Simulation summary

TaPd (P4/nmm, #129) | DFT-r2SCAN | volume 16.4 Å³/atom
Ni3Pd (Fmmm, #69) | DFT-HSE06 | volume 12.4 Å³/atom